Simulation summary

DFT (r2SCAN) predicts that one N atom captured by the Al monovacancy in AlNi$_3$ (Pm$\bar{3}$m, cubic) (N coordinated to 5 Ni, one Ni atom shifted from its own site onto the Al sublattice) (remark: run without spin, though r2SCAN would give the crystal moments) has a closest N-Ni contact of 1.80 Å and a N–vacancy distance (vacancy on the nearest ideal Ni site) of 1.74 Å.